Formula  Space group  System  Theory  N(E) within ~0.2 eV of E_F [states/eV per atom]
AuIn2  P4/mmm  on the lattice of PdIn2  AM05  0.273
Cr2MoNb2Ta  Cmmm  -  AM05  0.799
AuBi3Co  P21/m  -1% (001) biaxial strain  rev-vdW-DF2  0.599
AlCu2Hf  P63/mmc  using the TiCu2Al cell parameters  DFT-HSE06  0.203